DFT results

We ran r²SCAN on an O atom (bonded to 3 In and 1 Zn; to 3 In without the defect; 3.33 Å from the defect) at interstitial H (charge -1; as H on metal; nearest metals Zn at 1.6 Å, Ga at 1.7 Å, Ga at 3.2 Å, Ga at 3.5 Å and Zn at 3.6 Å) in non-crystalline In–Ga–Zn oxide with [In]:[Ga]:[Zn] = 2:3:1 (remark: not checked against measurements; a learned potential made the glass; usually not the lowest form at this charge; without the cell's charged background, about 0.2 eV higher per unit of positive charge; with the core hole its sign may differ) and found that its initial-state O 1s binding-energy shift (relative to its element's mean in the defect-free film) is -0.16 eV and its initial-state O 1s binding-energy shift (relative to the same atom without the defect) is 0.57 eV.

We ran r²SCAN on an O atom (bonded to 1 Ga and 2 Zn; 3.99 Å from the defect) at interstitial H (charge +1; as a hydroxyl; nearest metals Ga at 2.3 Å, In at 2.8 Å, Ga at 3.0 Å, Zn at 3.1 Å and Ga at 3.2 Å) in non-crystalline In–Ga–Zn oxide with [In]:[Ga]:[Zn] = 1:4:1 (remark: not checked against measurements; a learned potential made the glass; includes a lasting rearrangement of the glass; without the cell's charged background, about 0.2 eV higher per unit of positive charge; with the core hole its sign may differ) and found that its initial-state O 1s binding-energy shift (relative to its element's mean in the defect-free film) is -0.50 eV and its initial-state O 1s binding-energy shift (relative to the same atom without the defect) is 0.16 eV.